NaYP2S6 (space group P-1) / r²SCAN / electron density-of-states effective mass: 1.3 m0 / electron effective density of states (Nc) at 300 K: 3.7e+19 cm⁻³ / CB1–CB2 separation: 0.29 eV / hole effective mass m$_h$*: 2.1 m0 / density of states effective mass of holes: 4.8 m0 / VB effective density of states at 300 K: 2.6e+20 cm⁻³
cubic Pt$_2$Ga$_2$O$_7$ (space group Fd-3m) / r2SCAN shifted to the HSE06 gap / direct absorption edge (α = 10 μm⁻¹): 4.65 eV / α$_{direct}$ at λ = 589 nm: 0.00 per μm / maximum theoretical PV efficiency for a 0.5-micrometer-thick absorber (direct absorption only): 0.0 %
Au1 Ba6 N1 (space group P-31m) / r2SCAN+rVV10 (remark: elastically unstable) / mass per unit volume: 4.30 g/cm^3
tetragonal La$_2$AgBi (space group P4/mmm) / r2SCAN+rVV10 / 6s-projected electron count per Bi site in the occupied bands: 1.6 / occupied Bi 6s band center relative to the Fermi level: -11.00 eV / 6p-projected electron count per Bi site in the occupied bands: 3.6 / occupied Bi 6p band center relative to the Fermi level: -2.54 eV